Calculated properties

## C11b PdTi2, (101) surface plane, 14.7 Å film
BLYP results
remark: doubtful: it includes the strain energy of another functional's geometry
surface energy per unit area: 1.44 J/m2

## TiCo2Pt (space group P4/mmm), neutral Pt vacancy, 32-atom cell
r²SCAN results
average outward displacement of the defect's nearest neighbors: -0.062 Å
max. displacement of host atoms: 0.073 Å

## SnSi7C8 (space group C2), neutral C vacancy (site 4 of 4), 48-atom cell
HSE06 results
average outward displacement of the defect's nearest neighbors: -0.068 Å
max. displacement of host atoms: 0.331 Å

## As3Ga3In2Sb2 (space group Cm, #8), (010) surface plane, 8.5 Å film
vdW-DF2 results
ionization potential (IP): 4.99 eV

## As3Ba2La4N2 (space group I4/mmm, #139), (101) surface plane, 9.5 Å film
PBEsol results
WF: 1.74 eV

## CuTiZr (space group I4mm, #107), (110) surface plane, 8.6 Å film
HSE06 results
computed bandgap: 0.00 eV

## Ru15Si16Zn (space group Fm-3m, #225)
r²SCAN results
near-Fermi-level density of states (DOS, window half-width ≈ 0.4 eV): 0.202 states/eV per atom

## GaRhRuTa (space group I-4m2, #119), (100) surface plane, 6.2 Å film
TM results
WF: 4.60 eV

## UPtGa (space group P-62m), Si substituting for Ga, 16.7% Si
PBEsol results
near-Fermi-level density of states (DOS, window half-width ≈ 0.4 eV): 1.799 states/eV per atom
DOS spin polarization near E_F: 68.59 %
net spin magnetic moment per cell: 12.69 μ_B
maximum atom-resolved spin moment: 1.837 μ_B

## Sc4TiO4Se4 (space group C2/m), (100) surface, 19.7 Å film
HSE12s results
remark: doubtful: it includes the strain energy of another functional's geometry
surface energy per unit area: 0.94 J/m2

## Ir3LaMg3Y2 (space group Amm2, #38), (010) surface plane, 18.8 Å film
HSE06 results
remark: doubtful: it includes the strain energy of another functional's geometry
surface energy per unit area: 1.26 J/m2

## Cu5Se2O (space group P21/m)
r²SCAN results
near-Fermi-level density of states (DOS, window half-width ≈ 0.4 eV): 0.359 states/eV per atom

## Al4Cu (space group R-3m, #166), (10-11) surface plane, 7.3 Å film
r²SCAN results
nearest-neighbor distance averaged over all atoms: 2.583 Å
separation of the film's two opposite outermost atomic planes: 5.915 Å
shortest interatomic distance: 2.492 Å

## CuGe2Sc2 (space group C2/m, #12), (010) surface plane, 8.1 Å film
PBEsol results
surface energy per unit area: 1.76 J/m2

## Au4BaLa (space group I-4m2, #119), Zn_Au center (site 1 of 2), 1 in 20
r2SCAN+SOC results
near-Fermi-level density of states (DOS, window half-width ≈ 0.4 eV): 0.520 states/eV per atom

## CaWO4 (space group I41/a)
PBEsol results
formation enthalpy: -2.70 eV atom⁻¹
observed: formation enthalpy -1645.2 kJ/mol, or -2.8418 eV/atom (single crystal, 298 K)

## NbPt3 (space group I4/mmm, #139), neutral Vac_Pt center (site 1 of 2), 36-atom cell
r²SCAN results
average outward displacement of the defect's nearest neighbors: -0.050 Å
max. displacement of host atoms: 0.054 Å

## Mn2O7Ta2 (space group C2/m, #12)
PBEsol results
remark: not the ground state; without LO-TO splitting
highest optical phonon frequency at Γ: 904 cm^-1

## Ge2N4Zr (space group R3m, #160), Fe_Ge center (3-fold site), 1 in 8
PBEsol results
net spin magnetic moment per cell: 4 μ_B
maximum atom-resolved spin moment: 2.711 μ_B

## GaInPd2Ti2 (space group P-6m2, #187), neutral Vac_Ga center, 36-atom cell, from the pure elements
r²SCAN results
E_form: 1.27 eV

## LiH3N3C3O3Cl (space group R3m, #160), neutral Vac_H center, 28-atom cell, from the pure elements
r2SCAN+D3(BJ) results
remark: doubtful: it relaxed to a cell whose proportions differ from the given one's by over 8%
E_form: 2.94 eV

## AlGeO5Y (space group Pbam, #55), Si_Al center, 1 in 4
r2SCAN+D3(BJ) results
net spin magnetic moment per cell: 0.944 μ_B
maximum atom-resolved spin moment: 0.077 μ_B

## MoSe4V (space group Pmma, #51), neutral Se_V center, 24-atom cell, from the pure elements
r2SCAN+rVV10 results
remark: doubtful: it includes the strain energy of another functional's geometry
E_form: 4.37 eV

## Ga2MoTa2 (space group P4/mbm, #127), (100) surface plane, 13.4 Å film
r²SCAN results
WF: 4.50 eV

## BaCu2Si (space group R-3m), neutral Si-on-Cu antisite, 32-atom cell, from the pure elements
PBEsol results
E_form: 0.00 eV

## K3NaSn2Zn2 (space group Pm, #6), neutral Vac_K center (site 3 of 3), 32-atom cell, from the pure elements
r²SCAN results
E_form: 1.18 eV

## Cd6O5S (space group R3, #146)
optB88-vdW results
remark: doubtful: it includes the strain energy of another functional's geometry
formation enthalpy: -1.23 eV atom⁻¹

## Mo2TaW (space group Imm2, #44), (010) surface plane, 4.5 Å film
r2SCAN+SOC results
remark: doubtful: it includes the strain energy of another functional's geometry
surface energy per unit area: 3.10 J/m2

## LuScO3 (space group Pnma), (100) surface, 5.6 Å film
PBEsol results
ionization potential (IP): 5.74 eV

## Sr6HfO8 (space group Fm-3m)
PBEsol results
relative permittivity ε_r (electronic contribution, averaged over directions): 3.663
direction-averaged n(0): 1.914
extraordinary minus ordinary refractive index: 0.000

## Ge2SiSn (space group Pmc21, #26), (010) surface plane, 7.1 Å film, hydrogen-capped
LAK results
ionization potential (IP): 4.49 eV

## Ba3O9W2 (space group R-3c, #167)
r²SCAN results
computed widest band gap in the vicinity of the Fermi level: 3.935 eV
computed highest occupied to lowest unoccupied eigenvalue gap: 3.935 eV